Formula & Space group & Case & Method & Remark & Result & lab value \\
\hline
AlS & P-3m1 & - & HSE06+D3 & - & theoretical smallest direct gap 3.192 eV; shear modulus (Hill average) 15.48 GPa; Young's modulus (Hill average) 39.22 GPa; elastic constant C11 111.8 GPa; elastic constant C12 30.22 GPa; elastic constant C13 6.14 GPa & - \\
PdCs$_{2}$Te$_{2}$ & #71 & - & PBEsol & - & lattice constant a 4.069 Å; lattice constant b 8.194 Å; lattice constant c 11.14 Å; density 5.610 g/cm³; mean distance to the nearest neighbour 3.103 Å & - \\
HgCd$_{5}$S$_{3}$Te$_{3}$ & #8 & +1.6% equibiaxial strain in (001) & Stillinger-Weber (force field) & - & volume 29.6 Å³/atom & - \\
NbI$_{5}$ & #2 & P = 6 GPa & LDA & - & theoretical band gap 0.25 eV & NbI5 (phase not stated) at ambient pressure: band gap = 1.0 eV \\
LiNi$_{3}$ & #25 & - & HSE06 & - & theoretical band gap 0.00 eV & - \\
PbSiO$_{3}$ & #59 & fixed PbCO$_{3}$ cell & LMBJ & - & electron effective mass 0.85 m_e & - \\
Sn$_{2}$NbSe$_{6}$ & #12 & P = 1 GPa & rev-vdW-DF2 & - & volume 24.6 Å³/atom & - \\
W$_{5}$Ti$_{4}$ & #164 & +2% equibiaxial strain in (10$\bar{1}$0) & HSE06 & - & density of states within about 0.2 eV of the Fermi level 0.938 states/eV per atom; energy relative to the unstrained cell 11.29 meV/atom; mean in-plane stress, positive in tension 5.484 GPa & - \\
SrTeSe2 & P4mm & - & PBEsol & - & bulk modulus 43 GPa & - \\
ordered Zr$_{0.5}$Ti$_{0.5}$O$_{2}$ & #13 & -2% equibiaxial strain in (010) & PBEsol & - & electron effective mass 1.83 m_e & - \\
HfTi3O8 & Cm & +2% biaxial strain in the (001) plane & PET-OMat-S (machine-learned potential) & - & energy relative to the unstrained cell 7.401 meV/atom; mean in-plane stress, positive in tension 4.692 GPa & - \\
ordered Zr$_{1.5}$Ti$_{0.5}$NbGe$_{2}$ & #38 & +6.75% [001]/[010] shear strain & PBEsol & - & density of states within about 0.2 eV of the Fermi level 0.487 states/eV per atom; energy relative to the unstrained cell 24.32 meV/atom; shear stress 6.552 GPa & - \\
AuGe$_{4}$BiSb$_{4}$ & #3 & P = 3 GPa & optPBE-vdW & - & volume 24.7 Å³/atom & - \\
AlFe$_{4}$Hf$_{5}$ & #123 & - & LDA & - & elastic Debye temperature 296.3 K & - \\
MnWSe$_{4}$ & #12 & - & SOGGA & - & magnetic moment 0.37 μB/atom & - \\
Zr2TiNi4Si4 & Imm2 & - & SOGGA & doubtful: it includes the strain energy of another functional's geometry & formation energy -0.98 eV/atom & - \\